Calculated properties

| crystal | symmetry | system | functional | remark | net magnetic moment μ [μ_B/atom] |
|---|---|---|---|---|---|
| Cs2Li4ReO6 (cesium lithium rhenium oxide) | P-3m1 | - | r2SCAN meta-GGA | - | 0.1 |
| ZrCrSb (zirconium chromium antimonide) | Pnma | -0.8% [010] uniaxial strain | TM | - | 0.0 |
| Nb2MnFeIr2Al2 | P-4m2 | - | HSE06 hybrid DFT | doubtful: the cell isn't fully relaxed | 0.2 |
| FeGaSi | C2/m | - | AM05 | - | 0.1 |
| RaMoF6 (radium molybdenum fluoride) | R-3m | biaxially strained by +2% in the (11-20) plane | HSE06 hybrid DFT | - | 0.2 |
| BaFeSeO6 | C2 | +−+− spin arrangement | PBE0 | - | 0.0 |
| BiCrF6 | R-3 | - | DFT (PBEsol) | - | 0.4 |
| Hf3Cr2In3 intermetallic | Immm | AFM, alternating (001) planes | r2SCAN meta-GGA | - | 0.0 |